Simulation summary

## orthorhombic Ga4P3Sb (Amm2), Bi atom occupying a Sb lattice site (Bi_Sb), 1 out of 4
DFT (r2SCAN) results
substitution energy E_sub: 0.76 eV

## orthorhombic Sc4SbTe3 (Cmmm), As atom occupying a Sb lattice site (As_Sb), 1 out of 4
DFT-PBEsol results
substitution energy E_sub: -1.06 eV

## Cu2SiSe3 (Cmc21), Bi substituting for Si, 1 in 6
DFT-PBEsol results
substitution energy E_sub: 1.15 eV

## tetragonal Y3Ru2Au (P4/mmm), Li atom occupying an Au lattice site (Li_Au), 1 out of 4
DFT (LDA) results
remark: doubtful: it includes the strain energy of another functional's geometry
substitution energy E_sub: 1.47 eV

## triclinic Sn3AsTe2 (P-1), Cl atom occupying a Te lattice site (Cl_Te), 1 out of 12
SevenNet-0 (machine-learned potential) results
substitution energy E_sub: -0.96 eV

## cubic SrYIr4 (F-43m), Ba atom occupying a Sr lattice site (Ba_Sr), 1 out of 4
r2SCAN+D3(BJ)-ATM results
substitution energy E_sub: 0.98 eV

## tetragonal MgRuFeP2 (I-4m2), Co atom occupying a Ru lattice site (Co_Ru), 1 out of 5
hybrid DFT (HSE06) results
remark: doubtful: it includes the strain energy of another functional's geometry
substitution energy E_sub: 0.54 eV

## tetragonal SrCu4As2 (P4_2/mnm), Mg atom occupying a Cu lattice site (Mg_Cu), 1 out of 16
PET-OMat-S (machine-learned potential) results
substitution energy E_sub: -0.59 eV

## orthorhombic MnAl6 (Cmcm), Li atom occupying a Mn lattice site (Li_Mn), 1 out of 4
optPBE-vdW results
substitution energy E_sub: 1.82 eV

## orthorhombic LaPt2Ga (Pnma), Pd atom occupying a Pt lattice site (Pd_Pt) (5-fold site), 1 out of 16
BEEF-vdW results
remark: doubtful: it includes the strain energy of another functional's geometry
substitution energy E_sub: 0.34 eV

## triclinic Pb4Cd3SeTe6 (P-1), Ga atom occupying a Cd lattice site (Ga_Cd) (site 2 of 2), 1 out of 6
DFT (r2SCAN) results
substitution energy E_sub: 0.76 eV

## trigonal In3AlN3As (P3m1), S atom occupying an As lattice site (S_As), 1 out of 4
hybrid DFT (HSE06) results
remark: doubtful: it includes the strain energy of another functional's geometry
substitution energy E_sub: -1.47 eV

## φ-AgIn2, Na atom occupying an In lattice site (Na_In), 1 out of 16
DFT (LDA) results
remark: doubtful: it includes the strain energy of another functional's geometry
substitution energy E_sub: -0.22 eV

## rhombohedral CsYIn2Cl6 (R3), Zn atom occupying an In lattice site (Zn_In) (site 2 of 2), 1 out of 6
DFT-PBEsol results
substitution energy E_sub: 1.40 eV

## orthorhombic InGa3Al2N6 (Pmm2), C atom occupying a N lattice site (C_N) (site 2 of 4), 1 out of 12
DFT-PBEsol results
substitution energy E_sub: 3.84 eV

## Zr3Ti2Sb3 (P63/mcm), W substituting for Ti, 1 in 8
DFT (r2SCAN) results
substitution energy E_sub: 2.15 eV

## hexagonal BaRh3Ge2 (P6/mmm), Al atom occupying a Ge lattice site (Al_Ge), 1 out of 12
hybrid DFT (HSE06) results
substitution energy E_sub: -0.04 eV

## L12 Pt3Sn (Pm-3m), Mo atom occupying a Sn lattice site (Mo_Sn), 1 out of 8
DFT-PBEsol results
substitution energy E_sub: 1.25 eV

## 3R-AgInO2, Ga atom occupying an Ag lattice site (Ga_Ag), 1 out of 7
WC results
remark: doubtful: it includes the strain energy of another functional's geometry
substitution energy E_sub: -0.90 eV

## hexagonal Ni3In (P6_3/mmc), Au atom occupying a Ni lattice site (Au_Ni), 1 out of 18
MS1 results
remark: doubtful: it includes the strain energy of another functional's geometry
substitution energy E_sub: 0.06 eV

## BeZn3Te4 (P3m1), Ag substituting for Be, 1 in 4
DFT (r2SCAN) results
substitution energy E_sub: 1.03 eV

## tetragonal SrIn6Ga2 (P4/mmm), Ge atom occupying a Ga lattice site (Ge_Ga), 1 out of 8
PET-MAD-S 1.6 (machine-learned potential) results
substitution energy E_sub: 0.17 eV

## orthorhombic CaSb2 (Fddd), Ga atom occupying a Sb lattice site (Ga_Sb) (next to 4 Ca and 8 Sb), 1 out of 16
DFT (r2SCAN) results
remark: doubtful: it includes the strain energy of another functional's geometry
substitution energy E_sub: 0.48 eV

## tetragonal Ca2ZnGa3Al4 (P-4m2), Sn atom occupying a Ga lattice site (Sn_Ga) (4-fold site), 1 out of 12
TM results
remark: doubtful: it includes the strain energy of another functional's geometry
substitution energy E_sub: 0.41 eV